We ran r2SCAN on the (31-2) surface of ScTi4N5 in C2/m and found that its surface energy per unit area is 1.48 J m⁻².
When SrLaCuGaO5 in Cc, No. 9 is calculated with r²SCAN+rVV10, the calculated direct gap Eg^dir is 1.21 eV.
When Ba3MoO6 in P2_1/c, No. 14 is calculated with r²SCAN+U, the shear modulus is 30 GPa and the modulus of elasticity is 83 GPa.
We ran GW (G0W0 from r²SCAN) on wolframite-type InTaO4 (start: r²SCAN) and found that its calculated energy gap is 5.71 eV.
We ran r2SCAN on YFe5Si3 in P4/mmm, No. 123 and found that its D_calc is 6.10 g cm⁻³, its decomposition energy (negative if stable) is 35 meV per atom, its atomisation energy per atom is 4.99 eV atom⁻¹ and its density of states at the Fermi level is 0.51 per eV per atom.
When CaTa2Al4 in I4/mmm, No. 139 is calculated with r2SCAN, the cell volume per atom is 18.7 Å^3/atom.
When Sc2BiO in P4/nmm, No. 129 is calculated with derived from Eliashberg theory (on r²SCAN's linear response, with PBEsol's spin-orbit correction), the Bc(0 K) is 3 mT.
When the (26-1) surface of Zr2FeNi6 in C2/m is calculated with r2SCAN, the work function Φ is 3.96 eV.
We ran r2SCAN on the (131) surface of CrPt5 in Cmmm and found that its work function Φ is 5.38 eV.
We ran strained cells' levels (r²SCAN, without spin-orbit coupling) on Sr2ZnGe2O7 in P-42_1m, No. 113 and found that its CBM deformation potential E_def is 2.2 eV.
When ScReAl in Imma, No. 74 is calculated with r2SCAN, the bulk modulus B is 158 GPa.
When WFeSi in F-43m, No. 216 is calculated with r2SCAN, the D_calc is 10.64 g cm⁻³, the decomposition energy (negative if stable) is 95 meV per atom and the atomisation energy per atom is 5.94 eV atom⁻¹.
When Ru3Ir7 in C2/m is calculated with r2SCAN, the D_calc is 19.58 g cm⁻³, the decomposition energy (negative if stable) is 5 meV per atom, the atomisation energy per atom is 6.91 eV atom⁻¹ and the density of states at the Fermi level is 0.83 per eV per atom.
We ran Boltzmann equation in r²SCAN+rVV10, with As's mass set to 300 on InAsSe in Pbam, No. 55 (temperature: 300, mass of: As, mass: 300.0) (remark: relaxed again to a volume 9% smaller than its try's) and found that its off-diagonal share of the phonon thermal conductivity at room temperature from r2SCAN Boltzmann transport with one atomic species assigned a different mass is 1.77 %, its 4-phonon to total scattering rate ratio τ_4ph⁻¹/τ_tot⁻¹ for heat-carrying modes with one element's mass rescaled (phonon BTE, r2SCAN, 300 K) is 8.8 %, its phonon MFP at 50% κL accumulation at room temperature from the r2SCAN BTE with the atomic mass of one element modified is 35.8 nm, its κL along a at room temperature (BTE, r2SCAN, one element's mass modified) is 0.61 W m⁻¹ K⁻¹, its r2SCAN lattice thermal conductivity κ_lat in the b direction at room temperature from the Boltzmann transport equation with one element's mass altered is 1.01 W m⁻¹ K⁻¹ and its lattice thermal conductivity along the c axis at room temperature (BTE, r2SCAN, one element's mass modified) is 7.18 W m⁻¹ K⁻¹.
We ran r²SCAN+rVV10 on ordered MgTe0.75S0.25 in Pmm2, No. 25 and found that its lowest zone-center optical phonon frequency is 48 cm⁻¹, its highest Γ-point phonon frequency including LO–TO splitting is 356 cm⁻¹ and its average frequency of the IR-active modes is 263 cm⁻¹.
In experiments on MoO3 (Pnma), the density is 4.696 g/cm³ (299 K). In experiments on MoO3 (rhombic, Pnma), the cohesive energy is 5.5367 eV per atom (0 K). We ran r2SCAN on β′-MoO3 and found that its D_calc is 4.46 g cm⁻³, its decomposition energy (negative if stable) is -33 meV per atom and its atomisation energy per atom is 5.61 eV atom⁻¹.